First-principles data

DFT (PBEsol) predicts that trigonal RbLiSnF6 in P312 has a ΔHf of -2.76 eV/atom.

HSE06 hybrid DFT predicts that hexagonal KCoO2 in P63/mmc (remark: doubtful: it includes the strain energy of another functional's geometry) has a ΔHf of -1.37 eV/atom.

DFT-LDA gives Li2ScRuO6 in Fm-3m a ΔHf of -1.99 eV/atom.

DFT (PBEsol) predicts that orthorhombic Hf2ZrTi3Sn3 in Amm2 has a ΔHf of -0.45 eV/atom.

r2SCAN meta-GGA predicts that orthorhombic FePt2Pd in Pmmm has a ΔHf of -0.24 eV/atom.

DFT (PBEsol) gives Ru12AlSi3 in P4/mmm a ΔHf of 0.03 eV/atom.

SCAN predicts that VW2 in P21/m (remark: doubtful: it includes the strain energy of another functional's geometry) has a ΔHf of -0.06 eV/atom.

HSE06 hybrid DFT gives HfNb6C2N5 in Imm2 a ΔHf of -1.05 eV/atom.